First-principles data

| Crystal | Method | Segregation energy per defect [eV] | Excess volume [Å] | Specific resistance [fΩ m²] |
|---|---|---|---|---|
| a Σ11(113) grain boundary in Cu with its roomy atom taken out and S for its tight atom, in a 2-fold cell | r2SCAN (relaxing) | -0.398 | 1.17 | 0.8874 |
| a Σ3 twist (110) grain boundary in Mo with S for its tight atom | r2SCAN | -0.934 | 0.697 | 0.9547 |